DFT results

## HgZnSSe (P63mc)
DFT-LDA results
theoretical smallest direct gap: 0.326 eV

## BaAlGaO4 (Cc)
GGA-PBEsol results
mean electron mass: 0.40 m_e

## Br2H5N (Imm2)
r²SCAN+D3(BJ) results
mean electron mass: 0.38 m_e

## NbTa4W (C2/m), ε_biax = -0.8% in the (010) plane
r²SCAN+D3(BJ) results
volume: 17.2 Å³/atom